Relaxed structures from a DFT study of interstitial F in amorphous In-Ga-Zn oxide (In:Ga:Zn = 1:4:1)

They can include metastable forms and reference structures, such as a clean host or a free molecule. Learned potentials proposed many of the starting structures, and made any amorphous part.

A periodic cell (FGa48In12O102Zn12, charge -1), relaxed in r2SCAN:
175
Lattice="12.9534 0 0 0 12.9534 0 0 0 12.9534" pbc="T T T"
Zn 9.408 3.291 0.037
Ga 8.196 7.378 0.022
O 12.191 5.234 0.062
O 4.7 5.416 0.165
Ga 0.217 10.074 0.306
O 1.634 8.913 0.379
O 8.78 9.122 0.586
O 9.889 6.536 0.792
O 2.64 3.44 0.943
O 5.156 0.19 0.963
Ga 2.861 5.378 1.105
In 6.96 1.445 1.388
O 7.305 6.423 1.405
Zn 10.567 8.296 1.387
O 1.501 0.191 1.506
Zn 7.285 10.031 1.496
Ga 9.651 12.528 1.569
O 9.109 1.337 1.738
O 5.973 3.313 1.684
O 10.224 3.739 1.723
Zn 5.438 6.724 1.744
In 3.431 12.228 1.726
In 12.372 4.66 2.003
Zn 2.818 8.726 1.972
O 0.349 10.758 2.017
O 3.567 6.846 2.093
O 11.337 0.153 2.166
O 12.674 2.635 2.161
O 8.222 11.61 2.299
O 1.372 5.371 2.377
O 3.735 10.348 2.408
Ga 10.856 2.033 2.453
In 1.78 2.105 2.469
In 9.213 5.439 2.616
O 6.329 8.96 2.831
Ga 12.909 12.405 2.869
O 11.2 8.809 3.072
O 3.481 0.807 3.195
Zn 6.153 4.346 3.323
O 1.562 8.165 3.358
O 6.633 0.886 3.461
O 11.259 5.64 3.462
O 8.886 7.313 3.58
In 0.078 9.482 3.716
Ga 1.856 6.435 3.796
O 8.006 4.208 3.927
O 5.858 6.292 3.943
Ga 7.123 7.663 3.865
Zn 4.899 9.911 3.882
Ga 7.663 12.342 3.908
O 0.897 0.602 3.987
Ga 4.986 1.494 3.976
O 4.749 3.292 4.2
O 11.07 2.128 4.305
O 1.675 3.163 4.312
Ga 10.017 8.495 4.425
O 12.284 11.384 4.382
Zn 0.032 2.163 4.825
O 3.214 5.654 4.82
O 6.565 11.182 4.835
O 9.13 12.774 4.924
Zn 2.571 12.892 4.908
Ga 3.187 3.818 5.04
O 9.208 10.019 5.025
Ga 11.821 6.057 5.133
O 4.056 8.454 5.106
O 3.597 11.136 5.228
Ga 4.626 6.723 5.338
O 0.703 6.261 5.351
Ga 10.098 1.3 5.58
O 4.412 0.867 5.663
Ga 8.016 3.869 5.739
O 11.116 7.697 5.687
O 7.24 8.174 5.669
O 1.03 9.692 5.713
Ga 2.864 9.577 5.988
Ga 7.522 9.975 6.056
Ga 0.121 11.308 6.052
Ga 9.992 11.433 6.087
O 11.372 4.866 6.438
In 5.196 11.942 6.394
O 9.179 2.573 6.502
O 8.474 5.472 6.524
O 1.401 12.544 6.51
O 6.606 2.97 6.585
O 10.801 0.103 6.819
O 12.711 2.108 6.763
O 3.52 3.307 6.783
O 11.538 10.606 6.824
O 5.388 6.084 6.904
Ga 5.03 2.082 6.979
Ga 1.274 6.16 7.145
O 5.925 10.093 7.094
O 8.666 10.875 7.331
In 7.203 6.908 7.367
O 6.377 0.438 7.48
In 11.668 8.725 7.518
Ga 12.241 3.679 7.604
Ga 0.718 0.79 7.702
O 2.965 6.437 7.712
O 0.988 4.427 7.753
O 2.928 9.367 7.836
In 10.029 5.67 7.91
In 7.878 1.819 8.04
O 0.139 7.292 8.076
Ga 2.386 3.317 8.289
O 4.268 11.979 8.302
O 10.128 7.71 8.415
Ga 4.487 5.441 8.478
Ga 10.966 0.227 8.734
O 4.419 1.69 8.72
O 12.763 12.501 8.705
O 7.263 8.462 8.797
O 1.532 1.841 8.94
Ga 6.145 9.909 8.88
O 9.074 0.252 8.996
O 5.979 4.256 9.01
O 11.254 4.407 9.003
Zn 3.318 7.837 9.047
Ga 3.29 10.667 9.03
Ga 8.58 11.415 9.11
Ga 5.553 0.086 9.227
O 8.277 6.143 9.17
O 11.494 1.914 9.389
O 8.614 3.313 9.387
O 3.47 4.166 9.457
O 12.43 9.526 9.544
O 6.801 11.492 9.61
O 4.736 6.71 9.841
Ga 8.832 8.014 9.75
Ga 4.972 2.974 9.918
Ga 0.182 7.85 9.868
O 6.63 1.585 9.97
Ga 7.51 4.694 9.965
O 4.69 9.665 10.043
O 2.013 11.468 10.044
Ga 10.321 3.197 10.139
Ga 12.881 11.248 10.125
O 9.082 9.921 10.156
O 10.982 11.965 10.327
O 1.916 8.104 10.385
Zn 0.292 2.052 10.512
O 12.393 6.52 10.896
O 4.749 12.675 10.953
Ga 2.941 12.593 11.159
Ga 7.813 1.486 11.347
O 1.234 3.646 11.257
O 9.478 7.438 11.422
O 9.649 1.741 11.474
O 9.977 4.455 11.509
O 6.687 5.099 11.556
Ga 5.34 6.472 11.589
Ga 10.791 0.265 11.687
O 2.149 1.148 11.746
O 4.582 2.948 11.737
Ga 0.561 5.268 11.769
O 6.707 7.841 11.814
Ga 5.43 9.226 11.761
O 12.258 1.273 12.015
Ga 10.758 6.078 12.041
In 9.998 10.037 11.968
O 0.206 11.415 11.99
Ga 2.74 2.89 12.129
Ga 2.41 7.844 12.112
O 4.213 7.986 12.34
Ga 5.803 12.274 12.435
O 7.438 0.128 12.514
O 2.05 6.069 12.497
O 7.485 2.821 12.624
F 3.094 11.47 12.664
Zn 0.607 0.224 12.835
Ga 5.875 3.923 12.875
O 11.613 9.144 12.903
O 6.067 10.507 12.857
O 10.101 11.945 12.856

A periodic cell (FGa48In12O102Zn12, charge -1), relaxed in HSE06:
175
Lattice="12.9534 0 0 0 12.9534 0 0 0 12.9534" pbc="T T T"
Zn 9.41 3.281 0.04
Ga 8.194 7.375 0.026
O 12.197 5.259 0.082
O 4.699 5.42 0.164
Ga 0.21 10.077 0.296
O 1.624 8.918 0.366
O 8.777 9.12 0.579
O 9.886 6.536 0.799
O 2.636 3.438 0.947
O 5.148 0.188 0.968
Ga 2.853 5.378 1.108
In 6.953 1.451 1.385
O 7.305 6.433 1.409
Zn 10.568 8.299 1.383
O 1.518 0.202 1.496
Zn 7.289 10.037 1.502
Ga 9.646 12.545 1.561
O 9.101 1.348 1.736
O 5.979 3.315 1.674
O 10.22 3.743 1.733
Zn 5.433 6.721 1.738
In 3.431 12.236 1.732
In 12.375 4.661 2.007
Zn 2.803 8.732 1.966
O 0.333 10.767 2.004
O 3.56 6.845 2.087
O 11.327 0.163 2.171
O 12.672 2.646 2.186
O 8.239 11.614 2.307
O 1.37 5.366 2.383
O 3.715 10.362 2.418
Ga 10.85 2.042 2.465
In 1.775 2.096 2.468
In 9.228 5.444 2.63
O 6.34 8.971 2.849
Ga 12.892 12.404 2.868
O 11.213 8.793 3.076
O 3.482 0.799 3.205
Zn 6.169 4.335 3.326
O 1.543 8.157 3.342
O 6.633 0.877 3.448
O 11.268 5.636 3.463
O 8.887 7.311 3.589
In 0.083 9.488 3.698
Ga 1.857 6.437 3.791
O 8.015 4.223 3.942
O 5.858 6.297 3.944
Ga 7.126 7.663 3.87
Zn 4.891 9.908 3.881
Ga 7.673 12.346 3.911
O 0.896 0.59 3.973
Ga 4.99 1.482 3.976
O 4.761 3.28 4.198
O 11.062 2.115 4.313
O 1.693 3.142 4.304
Ga 10.022 8.497 4.423
O 12.289 11.372 4.373
Zn 0.033 2.151 4.815
O 3.215 5.65 4.813
O 6.584 11.194 4.849
O 9.133 12.767 4.938
Zn 2.579 12.89 4.916
Ga 3.197 3.812 5.025
O 9.22 10.017 5.03
Ga 11.824 6.072 5.129
O 4.052 8.451 5.11
O 3.619 11.139 5.249
O 0.704 6.267 5.348
Ga 4.624 6.722 5.335
Ga 10.098 1.288 5.59
O 4.439 0.86 5.665
Ga 8.017 3.864 5.75
O 11.113 7.702 5.69
O 7.255 8.175 5.674
O 1.057 9.708 5.682
Ga 2.879 9.585 5.995
Ga 0.129 11.299 6.038
Ga 7.534 9.976 6.055
Ga 10 11.426 6.095
O 11.365 4.888 6.432
In 5.217 11.942 6.404
O 9.166 2.554 6.503
O 8.463 5.464 6.541
O 1.379 12.557 6.5
O 6.609 2.969 6.6
O 10.809 0.092 6.822
O 12.698 2.115 6.758
O 3.513 3.288 6.765
O 11.554 10.59 6.812
O 5.382 6.112 6.913
Ga 5.034 2.08 6.98
Ga 1.267 6.169 7.14
O 5.947 10.099 7.099
O 8.687 10.854 7.339
In 7.203 6.912 7.363
O 6.389 0.438 7.488
In 11.655 8.721 7.526
Ga 12.235 3.695 7.578
Ga 0.7 0.795 7.698
O 0.979 4.435 7.735
O 2.956 6.434 7.71
O 2.942 9.376 7.839
In 10.02 5.669 7.907
In 7.878 1.814 8.049
O 0.138 7.304 8.072
Ga 2.376 3.323 8.262
O 4.293 11.973 8.306
O 10.138 7.695 8.428
Ga 4.481 5.451 8.482
Ga 10.967 0.228 8.738
O 4.431 1.687 8.717
O 12.765 12.506 8.713
O 7.273 8.454 8.801
O 1.52 1.856 8.918
Ga 6.161 9.906 8.881
O 9.079 0.242 8.981
O 5.962 4.26 9.012
O 11.225 4.384 8.971
Zn 3.296 7.832 9.045
Ga 3.311 10.669 9.034
Ga 8.592 11.407 9.111
Ga 5.569 0.086 9.229
O 8.272 6.137 9.161
O 11.486 1.904 9.412
O 8.599 3.308 9.4
O 3.461 4.161 9.43
O 12.435 9.522 9.539
O 6.819 11.485 9.606
O 4.716 6.708 9.85
Ga 8.837 8.005 9.755
Ga 4.953 2.979 9.908
Ga 0.172 7.843 9.868
O 6.633 1.58 9.974
Ga 7.493 4.695 9.952
O 4.709 9.669 10.043
O 2.032 11.469 10.039
Ga 10.31 3.19 10.134
Ga 12.878 11.245 10.118
O 9.094 9.914 10.168
O 10.983 11.969 10.323
O 1.902 8.087 10.39
Zn 0.294 2.058 10.514
O 12.388 6.512 10.897
O 4.758 12.673 10.955
Ga 2.952 12.597 11.149
O 1.23 3.653 11.273
Ga 7.804 1.491 11.356
O 9.458 7.404 11.425
O 9.638 1.731 11.471
O 10.015 4.432 11.52
O 6.675 5.095 11.544
Ga 5.335 6.473 11.59
Ga 10.794 0.272 11.676
O 2.156 1.151 11.728
O 4.568 2.963 11.726
Ga 0.556 5.272 11.781
O 6.694 7.838 11.829
Ga 5.427 9.226 11.764
O 12.262 1.264 12.018
In 9.978 10.056 11.985
O 0.215 11.408 11.975
Ga 2.733 2.89 12.135
Ga 10.752 6.067 12.051
Ga 2.406 7.843 12.112
O 4.204 7.993 12.333
Ga 5.796 12.275 12.445
O 7.42 0.144 12.53
O 2.043 6.073 12.507
O 7.481 2.827 12.623
F 3.096 11.49 12.664
Zn 0.623 0.215 12.82
O 10.093 11.96 12.849
Ga 5.869 3.926 12.867
O 11.595 9.168 12.9
O 6.064 10.509 12.855
